1. slab model of the orthorhombic Pca21 HfO2 (001) surface (free-standing, 4 cation layers), polar axis c, in-plane lattice relaxed, with areas as cut, bare, faces named by its polarization as cut: HSE06 on r²SCAN+rVV10 geometries (remark: not checked against measurements; the film left that phase as it relaxed, and what it became depends on the search; the k-mesh can miss a band edge) surface ionization energy at the positive end of the polarization 9.21 eV, ionization energy of the negative polar surface 9.21 eV, electron affinity of the positive polar surface 3.10 eV, electron affinity of the negative polar surface 3.10 eV, theoretical energy gap (counting any surface states) 6.11 eV
2. slab model of the orthorhombic Pca21 ZrO2 (100) surface (free-standing, 6 cation layers), polar axis c, with 2 × (O replaced by NH) on each face per 26 Å² cell: HSE06 on r²SCAN+rVV10 geometries (remark: not checked against measurements; sensitive to the arrangement of H; the k-mesh can miss a band edge) IP (average of both sides) 6.02 eV, Eea averaged over the two sides 1.80 eV, theoretical energy gap (counting any surface states) 4.21 eV